DFT results

Task: estimate the r²SCANh result for Ag<sub>8</sub>Hf<sub>4</sub>TaO<sub>4</sub>(PO<sub>4</sub>)<sub>7</sub> (P1).
Answer: theoretical E<sub>g</sub>^SOC 3.41 eV, crystallographic density D<sub>x</sub> 5.45 g/cc and energy relative to the most stable decomposition products 59 meV atom⁻¹

Task: estimate the r²SCANh result for the strontium calcium indium oxide Sr<sub>15</sub>CaIn<sub>16</sub>O<sub>40</sub> (P1).
Answer: theoretical E<sub>g</sub>^SOC 2.21 eV, crystallographic density D<sub>x</sub> 5.74 g/cc and energy relative to the most stable decomposition products 52 meV atom⁻¹

Q: What does HSEsol give for Zn<sub>15</sub>SnSi<sub>16</sub>As<sub>16</sub>P<sub>16</sub> (C2)?
A: The theoretical E<sub>g</sub>^SOC is 0.48 eV, the crystallographic density D<sub>x</sub> is 4.20 g/cc and the energy relative to the most stable decomposition products is 37 meV atom⁻¹.

Task: estimate the HSEsol result for the strontium cadmium zinc phosphide Sr<sub>16</sub>CdZn<sub>7</sub>P<sub>16</sub> (P1).
Answer: theoretical E<sub>g</sub>^SOC 1.50 eV, crystallographic density D<sub>x</sub> 4.14 g/cc and energy relative to the most stable decomposition products 1 meV atom⁻¹

Q: What does r²SCANh give for Ga<sub>24</sub>SnSi<sub>5</sub>O<sub>48</sub> (P2/m)?
A: The theoretical E<sub>g</sub>^SOC is 4.27 eV, the crystallographic density D<sub>x</sub> is 5.46 g/cc and the energy relative to the most stable decomposition products is 59 meV atom⁻¹.

Task: estimate the hybrid DFT (HSE06) result for Y9Ga5S21 (R3).
Answer: theoretical E<sub>g</sub>^SOC 2.59 eV

Q: What does r²SCANh give for the yttrium bismuth scandium oxide YBi<sub>12</sub>Sc<sub>11</sub>O<sub>48</sub> (C2)?
A: The theoretical E<sub>g</sub>^SOC is 2.54 eV, the crystallographic density D<sub>x</sub> is 7.08 g/cc and the energy relative to the most stable decomposition products is 31 meV atom⁻¹.

Q: What does hybrid DFT (HSE06) give for Lu<sub>7</sub>Y<sub>8</sub>ScO<sub>16</sub>(O<sub>2</sub>)<sub>8</sub> (Cm)?
A: The theoretical E<sub>g</sub>^SOC is 5.75 eV.

Q: What does r²SCANh give for Cu16CdZn7Si8S32 (Cm)?
A: The theoretical E<sub>g</sub>^SOC is 2.49 eV, the crystallographic density D<sub>x</sub> is 4.06 g/cc and the energy relative to the most stable decomposition products is 4 meV atom⁻¹.

Q: What does r²SCANh give for ThZr7O8Se8 (R3)?
A: The theoretical E<sub>g</sub>^SOC is 2.63 eV, the crystallographic density D<sub>x</sub> is 6.60 g/cc and the energy relative to the most stable decomposition products is 55 meV atom⁻¹.

Task: estimate the r²SCANh result for ordered Sn<sub>0.9375</sub>Si<sub>0.0625</sub>O<sub>2</sub> (Fmmm).
Answer: theoretical E<sub>g</sub>^SOC 2.84 eV, crystallographic density D<sub>x</sub> 6.88 g/cc and energy relative to the most stable decomposition products 36 meV atom⁻¹

Q: What does HSEsol give for Cd7ZnIn16Br32 (C2/m)?
A: The theoretical E<sub>g</sub>^SOC is 2.48 eV, the crystallographic density D<sub>x</sub> is 4.92 g/cc and the energy relative to the most stable decomposition products is 20 meV atom⁻¹.

Task: estimate the HSEsol result for Ga<sub>16</sub>WTe<sub>8</sub>Se<sub>31</sub> (Cm).
Answer: theoretical E<sub>g</sub>^SOC 1.21 eV, crystallographic density D<sub>x</sub> 5.67 g/cc and energy relative to the most stable decomposition products 113 meV atom⁻¹

Task: estimate the hybrid DFT (HSE06) result for the strontium zinc titanium oxide Sr<sub>7</sub>ZnTi<sub>12</sub>O<sub>32</sub> (Cm).
Answer: theoretical E<sub>g</sub>^SOC 3.97 eV, crystallographic density D<sub>x</sub> 4.26 g/cc and energy relative to the most stable decomposition products 39 meV atom⁻¹

Task: estimate the r²SCANh result for the barium magnesium zinc oxide BaMg<sub>7</sub>Zn<sub>4</sub>O<sub>12</sub> (P3m1).
Answer: theoretical E<sub>g</sub>^SOC 3.39 eV, crystallographic density D<sub>x</sub> 5.06 g/cc and energy relative to the most stable decomposition products 243 meV atom⁻¹

Task: estimate the r²SCANh result for the potassium silver aluminum oxide KAg<sub>7</sub>Al<sub>8</sub>O<sub>16</sub> (P1).
Answer: theoretical E<sub>g</sub>^SOC 2.34 eV, crystallographic density D<sub>x</sub> 5.12 g/cc and energy relative to the most stable decomposition products 67 meV atom⁻¹